DFT results

crystal & system & theory & remark & non-dissociative adsorption energy (negative if bound) [eV] \\
\hline
bare Ru(0001) & tetrakis(dimethylamido)hafnium adsorbed on a full inhibitor layer of 1,2-ethanedithiol (bound by ethanedithiol → C2H5S2* + ½ H2; 3.2 per nm²), less one molecule per cell,, 1.57 nm² cell & r2SCAN+rVV10 & not checked against measurements & -1.14 \\